Simulation summary

When the reaction Si-Si + HF → Si-F + H-Si of one molecule with one Si-Si bond in hydrogenated amorphous silicon-carbon alloy (a-SiC:H) with 42 at.% H (model composition Si40C44H60) (at one 2.49 Å bond picked for a low product, with the attacked Si bonded to 1 H, 2 C and 1 Si, and the leaving Si to 3 C and 1 Si at angles of 98°, 107° and 135° to the bond) is calculated with PBE0-D3(BJ) on r²SCAN+rVV10 geometries (remark: not checked against measurements; the glass is a bond-switching model), the energy of the molecule beside the bond before it reacts (relative to the free gas and the empty glass) is -0.24 eV. We ran r²SCAN on r²SCAN+rVV10 geometries on the reaction Si-O + NH3 → Si-NH2 + H-O of one molecule with one Si-O bond in amorphous Si2N2O (at one 1.64 Å bond picked as typical, with the attacked Si bonded to 1 O and 3 N, and the leaving O to 2 Si at an angle of 114° to the bond) (remark: not checked against measurements; a learned potential made the glass; other bonds change too) and found that its energy of the molecule beside the bond before it reacts (relative to the free gas and the empty glass) is 0.67 eV. We ran r²SCAN+rVV10 on the reaction Si-C + CH3OH → Si-OCH3 + H-C of one molecule with one Si-C bond in amorphous Si36N22C28H54 (SiCN:H, [H] = 39 at.%) (attack on Si bonded to 1 N and 3 C, cleaving one typical 1.9 Å bond to C that carries 1 H and 3 Si, at 104°, 110° and 121° to that bond) (remark: not checked against measurements; the glass is a bond-switching model) and found that its energy of the molecule beside the bond before it reacts (relative to the free gas and the empty glass) is -0.54 eV. We ran r²SCAN+rVV10 on the reaction Si-C + H2 → Si-H + H-C of one molecule with one Si-C bond in amorphous SiBCN with 8% H (modelled as Si28B24N54C8H10) (at one 1.77 Å bond picked for a low transition state and for a low product, with the attacked Si bonded to 2 N and 1 C, and the leaving C to 1 B and 2 Si at angles of 110° and 117° to the bond) (remark: not checked against measurements; the glass is a bond-switching model; this glass's gap and easiest reactions may be those of defects) and found that its energy of the molecule beside the bond before it reacts (relative to the free gas and the empty glass) is -0.14 eV. We ran PBE0-D3(BJ) on r²SCAN+rVV10 geometries on the reaction Si-O + H2 → Si-H + H-O of one molecule with one Si-O bond in organosilicate glass (SiCOH) with one methyl group to three Si (modelled as Si30C10O55H30) (at one 1.61 Å bond picked as typical, with the attacked Si bonded to 4 O, and the leaving O to 2 Si at an angle of 132° to the bond) (remark: not checked against measurements; the glass is a bond-switching model) and found that its energy of the molecule beside the bond before it reacts (relative to the free gas and the empty glass) is -0.13 eV. We ran r²SCAN+rVV10 on the reaction Si-O + NH3 → Si-NH2 + H-O of one molecule with one Si-O bond in organosilicate glass (SiCOH) with two methyl groups to three Si (modelled as Si27C18O45H54) (at one 1.61 Å bond picked as typical, with the attacked Si bonded to 4 O, and the leaving O to 2 Si at an angle of 145° to the bond) (remark: not checked against measurements; the glass is a bond-switching model) and found that its energy of the molecule beside the bond before it reacts (relative to the free gas and the empty glass) is -0.41 eV. We ran r²SCAN+rVV10 on the reaction Ti-O + H2 → Ti-H + H-O of one molecule with one Ti-O bond in TiO2 (amorphous) (scission of one 1.82 Å bond chosen for its low-energy product, with 5 O around the attacked titanium and 2 Ti subtending 146° at the leaving oxygen) (remark: not checked against measurements; a learned potential made the glass; other bonds change too; the search is unsure in glasses with a metal) and found that its energy of the molecule beside the bond before it reacts (relative to the free gas and the empty glass) is 0.69 eV. We ran PBE0-D3(BJ) on r²SCAN+rVV10 geometries on the reaction P=O + H2O → P(OH)-OH of one molecule with one P=O bond in B/P co-doped amorphous silica (3 B and 2 P per 14 Si, Si28B6P4O75 supercell) (at one 1.46 Å bond picked for a low product, with the attacked P bonded to 4 O, and the double bond's O to 1 P) (remark: not checked against measurements; the glass is a bond-switching model; other bonds change too) and found that its energy of the molecule beside the bond before it reacts (relative to the free gas and the empty glass) is -1.00 eV. We ran rev-vdW-DF2 on r²SCAN+rVV10 geometries on the reaction P-O + HF → P-F + H-O of one molecule with one P-O bond in PSG with a cation fraction P/(P + Si) of 1/9 (model Si32P4O74) (attack on P in one PO4 unit, breaking a representative 1.57 Å bond to the O that bridges 1 P and 1 Si at 132°) (remark: not checked against measurements; the glass is a bond-switching model) and found that its energy of the molecule beside the bond before it reacts (relative to the free gas and the empty glass) is -0.18 eV. When the reaction Si-OH + H2 → Si-H + H2O of one molecule with one Si-OH bond in Si36O75H6 model of amorphous SiO2 with a 1:6 OH-to-Si ratio (at a 1.61 Å scissile bond chosen as representative, where the attacked silicon has 4 O ligands and the leaving oxygen binds 1 H and 1 Si at 127° to the bond) is calculated with rev-vdW-DF2 on r²SCAN+rVV10 geometries (remark: not checked against measurements; the glass is a bond-switching model), the energy of the molecule beside the bond before it reacts (relative to the free gas and the empty glass) is -0.12 eV. When the reaction Si-Si + HF → Si-F + H-Si of one molecule with one Si-Si bond in hydrogenated amorphous silicon, with 10% H (modelled as H12Si108) (at one 2.37 Å bond picked as typical, with the attacked Si bonded to 4 Si, and the leaving Si to 4 Si at angles of 90°, 96° and 116° to the bond) is calculated with r²SCAN on r²SCAN+rVV10 geometries (remark: not checked against measurements; a learned potential made the glass; some cells of the glass have a lower form), the energy of the molecule beside the bond before it reacts (relative to the free gas and the empty glass) is 1.10 eV. We ran PBE0-D3(BJ) on r²SCAN+rVV10 geometries on the reaction In-O + H2O → In-OH + H-O of one molecule with one In-O bond in InGaZnO4 (amorphous) (for a single typical 2.19 Å bond, target In 6-fold coordinated by O, leaving O 4-fold by In at 108°, 112° and 139° to the bond) (remark: not checked against measurements; a learned potential made the glass; other bonds change too; the search is unsure in glasses with a metal) and found that its energy of the molecule beside the bond before it reacts (relative to the free gas and the empty glass) is 0.27 eV.